Calculated properties

1. LaIn3 [Pm-3m]: PET-MAD-S 1.6 (machine-learned potential) (remark: without LO-TO splitting) top zone-centre optical mode 128 cm⁻¹